Calculated properties

DFT (r2SCAN) gives largely disordered Tl3Sr on amorphous Al2O3 with 2 O/nm² between them (remark: a learned potential made the glass; this method failed its lab check) an EWF of 3.998 eV.